| Crystal | Symmetry | Theory | θD^el [K] |
|---|---|---|---|
| Li2BaTiO4 | I-42m | PBEsol | 395.9 |